O diffusion along the Σ9 (114)[1-10] symmetric tilt grain boundary in bcc Mo was studied in DFT-PBEsol (remark: the same calculation in r2SCAN missed its lab check), where its energy of the substitutional O above the most stable state of O there equals 1.02 eV and its energy of the interstitial O above the most stable state of O there equals 0.00 eV. O hopping along the Rh/TiN coincidence interface (Rh(111) ∥ TiN(111), Ti-terminated) (near-coincidence 16:13 cell, rotated through 13.9°, TiN layer under -0.4% and -0.4% in-plane strain) was studied in RPBE (remark: the same calculation in r2SCAN missed its lab check; an idealized interface), where its energy of the substitutional O above the most stable state of O there equals 0.44 eV and its energy of the interstitial O above the most stable state of O there equals 0.00 eV. O diffusion along the [12̄10] symmetric tilt boundary with a (101̄2) boundary plane in hcp Ru was studied in DFT-PBEsol (remark: the same calculation in r2SCAN missed its lab check), where its energy of the substitutional O above the most stable state of O there equals 0.49 eV and its energy of the interstitial O above the most stable state of O there equals 0.00 eV. Within RPBE, O diffusion along the coincidence interface of Mo(110) with Ta-terminated WC-type TaN(0001) (near-coincidence 15:14 cell, rotated through 0.4°, TaN layer under 1.4% and -0.7% in-plane strain) (remark: the same calculation in r2SCAN missed its lab check; an idealized interface) is found to have an energy of the substitutional O above the most stable state of O there of 1.39 eV and an energy of the interstitial O above the most stable state of O there of 0.00 eV. O grain-boundary diffusion in the Σ = 11 (113)[11̄0] symmetric tilt GB of FCC Cu was studied in DFT-PBEsol (remark: the same calculation in r2SCAN missed its lab check), where its energy of the substitutional O above the most stable state of O there equals 0.56 eV and its energy of the interstitial O above the most stable state of O there equals 0.00 eV. grain boundary diffusion of O along the Σ3(111)[11̄0] symmetric tilt boundary of fcc Rh was studied in DFT-r2SCAN (remark: this method missed its lab check), where its energy of the substitutional O above the most stable state of O there equals 0.25 eV and its energy of the interstitial O above the most stable state of O there equals 0.00 eV. O diffusion along the coincidence interface of Rh(111) with O-terminated α-quartz SiO2(0001) (near-coincidence 13:4 cell, rotated through 13.9°, SiO₂ layer under -1.5% and -1.5% in-plane strain) was studied in RPBE (remark: the same calculation in r2SCAN missed its lab check; an idealized interface), where its energy of the substitutional O above the most stable state of O there equals 0.00 eV and its energy of the interstitial O above the most stable state of O there equals 0.05 eV. Within DFT-PBEsol, O diffusion along the coincidence interface of Cu(111) with Ti-terminated TiN(111) (matched at 4:3 surface cells, rotated by 30°, TiN strained by -2.4% and -2.4%) (remark: the same calculation in r2SCAN missed its lab check; an idealized interface) is found to have an energy of the substitutional O above the most stable state of O there of 0.48 eV and an energy of the interstitial O above the most stable state of O there of 0.00 eV. Within DFT-PBEsol, O diffusion along the coincidence interface of Cu(111) with bcc Ta(110) (coincidence lattice with 14:10 surface cells, θ = 10.2°, ε(Ta) = 3.1%, -2.7%) (remark: the same calculation in r2SCAN missed its lab check; an idealized interface) is found to have an energy of the substitutional O above the most stable state of O there of 1.01 eV and an energy of the interstitial O above the most stable state of O there of 0.00 eV.